Computed values

[PBE+D3(BJ)] B4N3P (space group P-6m2, No. 187): elastic constant C13 = -3.11 GPa, elastic constant C33 = 30.08 GPa, elastic constant C44 = 3.91 GPa